First-principles data

KBeH3 [P63/mmc] by HSE => theoretical bandgap energy 3.01 eV
CdSn2O5 [No. 15] by G0W0 with spin-orbit coupling => theoretical bandgap energy 2.73 eV